Calculated properties

r2SCAN+rVV10 predicts that the ligand transfer O* + NbCl5 → O-NbCl4* + Cl*, which hands Cl to a top Ga atom (originally bonded to 3 O) on clean (010)-oriented β-Ga<sub>2</sub>O<sub>3</sub> slab (in-plane supercell area: 1.37 nm2) (remark: the surface is metastable, as it has a lower form) has a Cl-Ga separation at the saddle point (bond formed in the reaction) of 2.20 angstrom, a Nb-O separation at the saddle point (bond formed in the reaction) of 1.88 angstrom, a Nb-Cl separation at the saddle point (bond broken in the reaction) of 2.75 angstrom and a lower bound on the imaginary frequency of the transition state of 27 cm⁻¹.
rev-vdW-DF2 gives CH<sub>2</sub> on Rh(111) with 2.5 Me-amd nm⁻² preadsorbed (1.57 nm² cell, Me-amd: N,N'-dimethylacetamidinate) a d(C_ads–Rh_surf), shortest of 2.02 angstrom, a d(H_ads–Rh_surf), shortest of 1.87 angstrom and a maximum C-H bond length within the adsorbate of 1.18 angstrom.
HSE06 ΔSCF on r2SCAN+rVV10 geometries predicts that an N atom (bonded to 2 C and Sn, and to Hf of the surface; one of 2 alike) of intact adsorbed Sn(NMe2)4 on bare monoclinic HfO2(-111) (coverage 0.76 per nm²) (remark: not checked against measurements) has a N 1s XPS peak shift in binding energy, referenced to the N site bonded to 2 C and Sn in the gas-phase TDMASn precursor of -0.20 eV.
harmonic transition-state theory on rev-vdW-DF2 predicts that the reaction W((CH3)3CN)* → W(CH3C(CH2)(CH3)N)* + H* on W(110) (remark: this method missed its lab check on barriers; a bond is so stretched that an adsorbate may be little more than its pieces; a ligand is bound by another atom than usual; the barrier may be too low, as DFT didn't follow the whole path) has a log10 k<sub>fwd</sub> (s⁻¹) at 200 °C of 6.5, a log10 k<sub>fwd</sub> (s⁻¹) at 300 °C of 7.6 and a log10 k<sub>fwd</sub> (s⁻¹) at 400 °C of 8.3.
ωB97X-D3(BJ) gives gaseous AsH(NEt2)2⁻ (doublet, anion of: bis(diethylamino)arsine) (remark: the ion is at best metastable) a center-to-ligand As-H separation of 1.530 angstrom, a center-to-ligand As-N separation of 2.064 angstrom, a H–As–N angle of 84 degrees and an angle subtended at As by two N atoms of 154 degrees.
rev-vdW-DF2//r2SCAN+rVV10 gives the reaction Sn-O-H* + Ti(OMe)4 → Sn-O-Ti(OMe)3* + MeOH (next cycle's ligand exchange; following O-H* + SnCl4 → O-SnCl3* + HCl and then O-SnCl3* + H2O → O-SnCl2(OH)* + HCl and then O-SnCl2(OH)* + H2O → O-SnCl(OH)2* + HCl and then O-SnCl(OH)2* + H2O → O-Sn(OH)3* + HCl; the grafted Sn is bonded to one O and one OH of the surface) on α-cristobalite SiO<sub>2</sub>(101) with a single-silanol density of 4.9 nm⁻² (computational cell spanning 1.63 nm^2) (remark: not checked against measurements; other bonds change too; the starting surface has a lower form) a reaction energy from separated reactants to separated products of -0.32 eV, a ΔE (separated reactants → adsorbed products, before desorption) of -1.31 eV and a ΔE for desorption of the volatile product of 0.99 eV.
ωB97M-V/SMD//B3LYP-D4 gives the wet-etch step in which aqueous OH⁻ breaks the Ge-O bond of the SiGe oxide model Ge(OH)<sub>3</sub>-OSiH<sub>3</sub> (1 M etchant, 6 more waters treated explicitly, associative channel, distinct from the lowest-lying path found) (remark: this method missed its lab check) a Gibbs energy of activation at 25 °C taken as the largest increase from the reactants or any preceding minimum of 32.8 kJ mol⁻¹.
r2SCAN+rVV10 with HSE06 band edges gives a F dopant on a S site (F<sub>S</sub>) in stibnite antimony trisulfide (4c site, 3-fold coordinated by antimony, average site–Sb distance 2.75 Å) (remark: a further charge may be stable; this method missed its lab check) a most positive stable charge of 1 e and a lowest stable charge state of -1 e.
ωB97X-D3(BJ) predicts that the TaH(CH<sub>3</sub>)<sub>3</sub>Cl + SiH<sub>4</sub> → TaH<sub>2</sub>(CH<sub>3</sub>)<sub>3</sub> + SiH<sub>3</sub>Cl TS (ligand exchange, gas phase) (singlet PES) has a d(Ta–Cl) of the breaking bond of 2.59 angstrom, a Ta-Cl Mayer bond order (breaking bond) of 0.45, a d(Si–H) of the breaking bond of 1.76 angstrom, a Si-H Mayer bond order (breaking bond) of 0.36, a bond-forming Ta···H distance of 1.83 angstrom and a Mayer bond order (MBO) of the Ta–H bond being formed of 0.55.
optB88-vdW//rev-vdW-DF2 gives the reaction Ir(CH2CH)(C2H4)(acac)* → Ir(C2H4)(acac)* + CH2CH* on Ir(100) (acac: acetylacetonate) (remark: this method puts whole depositions too far uphill) a reaction energy E<sub>rxn</sub>, non-interacting separate adsorbates of -0.28 eV.
DFT-r2SCAN gives an In atom (neighbours O at 2.09, 2.11, 2.11, 2.15 and 2.31 Å; nearest metal Ga at 3.09 Å; 4.06 Å from the defect) at an O vacancy holding one H (charge 0; as H on metal; the missing O was bonded to 2 In and 2 Ga; nearest metals Ga at 1.7 Å, Ga at 2.3 Å, In at 2.4 Å, In at 2.6 Å and Ga at 3.6 Å) in amorphous In-Ga oxide (In:Ga = 1:2) (remark: not checked against measurements; a learned potential made the glass; it may ionize in a larger cell; this method's Ga and In couplings were 30 to 70% too small in two measured radicals; the isotropic part lacks core polarization; this form is never the stable one in HSE06) an A<sub>iso</sub>(¹¹⁵In) of 125 MHz, a ¹¹⁵In HFCC (smallest-magnitude principal component) of 123 MHz, a ¹¹⁵In HFCC (intermediate-magnitude principal component) of 123 MHz and a principal value of A(¹¹⁵In) with the largest magnitude of 130 MHz.
CCSD(T)//ωB97X-D3(BJ) predicts that the gas-phase dissociative electron attachment e⁻ + GeMe3(NSi2H6) → GeMe2(NSi2H6)⁻ + CH3 (remark: not checked against measurements) has a 0 K thermochemical threshold energy of 1.50 eV.
rev-vdW-DF2 predicts that the band of the symmetric Si-Cl stretch of Cl bonded to Si (mixed with the skeletal bend at Si bonded to two Cl, O and Si; the 3rd highest in wavenumber of 3 such; one mode per cell) at the reacting site before the step O-Si(SiCl3)Cl2* + H2O → O-Si(SiCl3)Cl(OH)* + HCl (earlier: Si2Cl6 binds at O-H and loses Cl as HCl; SiCl3 = trichlorosilyl) on amorphous InGaZnO<sub>4</sub> surface model (OH coverage = 6.9 nm⁻²) (slab model with a cell area of 1.2 nm²) (remark: such values missed their lab check in r2SCAN+rVV10; one small patch, and a learned potential made the glass) has a harmonic vibrational wavenumber ν̃ of 354 cm⁻¹.
transition-state theory on r2SCAN+rVV10 gives the reaction B-O + H2 → B-H + H-O of one molecule with one B-O bond in Si<sub>30</sub>B<sub>8</sub>O<sub>72</sub> model of borosilicate glass with four B for every 15 Si (at a representative 1.36 Å B–O bond, attacked B coordinated by 3 O, leaving O by 1 B and 1 Si, B–O–Si angle 149°) (remark: not checked against measurements; the glass is a bond-switching model; may be several orders of magnitude too high; no tunnelling or back reaction) a lg k at 25 °C (rate constant k in s⁻¹, reactant molecule already beside the bond) of -26.4 and a log10 per-bond rate (s⁻¹, equilibrated with 1 bar of gas, 25 °C) of -29.0.
HSE06 ΔSCF predicts that a Si atom (bonded to 3 Si at 2.35 to 2.52 Å; 2.1 Å from the defect's centre; 8.6 Å into the Si from the interface) at a Si vacancy (charge 0; 7.6 Å into the Si from the interface) in a stack of SiO<sub>2</sub>/Si(001) under 1.5% biaxial tension (remark: atoms' shifts narrowly missed their lab check; one small model of the interface; the frozen core made Si's shifts 12% too large in test molecules) has a Si 2p CLS vs. the same atom with the defect absent of 0.24 eV.
DD-r2SCAN predicts that a Mg dopant on a Ge site (Mg<sub>Ge</sub>) in α-quartz germanium dioxide (space group P3<sub>1</sub>21, #152) (net magnetization 0 μB (q = 0), 1 μB (q = -1), metastable geometry for q = 0) (remark: it has rearranged away from the named sites; a lower electronic state was found; such values missed their lab check) has an E<sub>rel</sub> (q = 0, from the q = -1 geometry) of 3.03 eV.